Calculated properties

compound, space group, system, method, remark, result
rutile tin dioxide, No. 136, hydrogen at an interstitial site paired with a substitutional antimony impurity at the tin site, HSE, -, "E_b ((Sb_Sn–H_i)^2+ formed from Sb_Sn^+ + H_i^+, > 0 is attractive) -0.36 eV"
Ta4VMn5(001) surface, No. 123, "outermost layer Mn, subsurface V", r²SCAN, -, electron work function 3.83 eV
Ga4Se3S, No. 186, "missing sulfur atom, in the growth environment that most promotes this defect", r²SCAN+rVV10 with HSE06 band edges, -, energy of formation for net charge 0 with the electron chemical potential at the VBM 1.88 eV; energy of formation for net charge -1 with the electron chemical potential at the VBM 3.02 eV; energy of formation for net charge -2 with the electron chemical potential at the VBM 4.22 eV
AuSeO3, P-1, -, r²SCAN+rVV10 with HSE06 band edges, -, n-type Fermi-level limit below the conduction band edge 0.65 eV
Ba3ThSe5S2, No. 44, substitutional oxygen impurity at the sulfur site, r²SCAN+rVV10 with HSE06 band edges, further charges may be stable, donor level (0/+) above E_v 0.16 eV; donor level (0/+) below E_c 2.32 eV
AgCuGa2Se4, No. 82, missing selenium atom, DD-RSH-CAM, -, transition level (0/2+) above E_v 0.63 eV; transition level (0/2+) below E_c 1.18 eV; acceptor level (-/0) above E_v 1.61 eV; acceptor level (-/0) below E_c 0.21 eV
magnesium tetraboride(101) surface, No. 62, "outermost layer B, subsurface Mg, from the bulk band edges", r²SCAN, -, electron affinity (EA) 2.10 eV
ScRhZn4(100) surface, No. 216, "outermost layer a half-occupied layer of Rh, subsurface 2 Zn, from the bulk band edges", r²SCAN, -, valence band maximum below the vacuum level 4.31 eV